Computed values

| Compound | Symmetry | System | Functional | Result |
|---|---|---|---|---|
| MgZrCo | Cmcm | neutral Co vacancy, 36-atom cell | PBEsol | mean density of states in a window of roughly ±0.4 eV centred on E_F 0.762 states/eV per atom |
| hexagonal Ir-Co-Pt compound IrCo₆Pt | P6̄m2 | v_{Co}× (site 1 of 2), 24-atom cell | HSE06 | mean density of states in a window of roughly ±0.4 eV centred on E_F 0.329 states/eV per atom; spin polarization near the Fermi level -38.24 %; maximum site-projected spin moment 2.244 μB |
| rhombohedral Ti-W-Mo-Al compound TiW₂Mo₄Al | R3̄m | Ta_{Mo} (next to 1 Al, 3 Ti and 4 W), 1 in 16 | MS-B86bl | mean density of states in a window of roughly ±0.4 eV centred on E_F 0.790 states/eV per atom |
| monoclinic magnesium iridium silicide (Mg₂Ir₂Si) | C2/m | Ag_{Ir}, 1 in 12 | r²SCAN | mean density of states in a window of roughly ±0.4 eV centred on E_F 0.347 states/eV per atom |